1. reaction Ru(dmbd)(CO)3* → Ru(dmbd)(CO)2* + CO* on Al-terminated RuAl(100), dmbd: 2,3-dimethylbutadiene: rev-vdW-DF2 Ru-C bond length in the transition state (breaking bond) 2.67 Å, modulus of the imaginary harmonic frequency of the transition structure on a rigid slab 24 cm^-1, transition-state net Bader charge of the adsorbate -2.58 e, ΔE_ZPE‡ for the forward reaction -0.05 eV
2. reaction Ru(C2H5)Cp(CO)* → RuCp(CO)* + C2H5* on Ru(10-11): rev-vdW-DF2 (remark: the barrier may be far too high, as the path may not begin at the reactant's lowest pose; the path may not begin at the reactant's pose) Ru-C bond length in the transition state (breaking bond) 2.36 Å, modulus of the imaginary harmonic frequency of the transition structure on a rigid slab 260 cm^-1, transition-state net Bader charge of the adsorbate -0.80 e, ΔE_ZPE‡ for the forward reaction -0.09 eV